Computed values

Formula	Symmetry	Method	Computed optical energy gap from BSE on top of G0W0 [eV]	Lowest zero-momentum exciton energy EX (G0W0/BSE) [eV]	Computed exciton binding energy included in the optical gap [eV]
MgSiF6	R-3	G0W0 with the Bethe-Salpeter equation (from r2SCAN)	11.92	11.92	1.83